gaseous Sc(NEtMe)2(OH)⁻, doublet, anion of: bis(ethylmethylamido)(hydroxo)scandium; ωB97X-D3(BJ); Hirshfeld charge on the Sc atom 0.14 e; Hirshfeld charge on each ethylmethylamido ligand -0.39 e; Hirshfeld charge on the hydroxo ligand -0.35 e; Hirshfeld spin population on the Sc atom 0.86; Hirshfeld spin population on each ethylmethylamido ligand 0.06; Hirshfeld spin population on the hydroxo ligand 0.03
gaseous ScCl2(NEt2)⁺, doublet, cation of: dichloro(diethylamido)scandium; ωB97X-D3(BJ); Hirshfeld charge on the Sc atom 0.66 e; Hirshfeld charge on each Cl atom -0.17 e; Hirshfeld charge on the diethylamido ligand 0.69 e; Hirshfeld spin population on the Sc atom 0.03; Hirshfeld spin population on each Cl atom 0.01; Hirshfeld spin population on the diethylamido ligand 0.94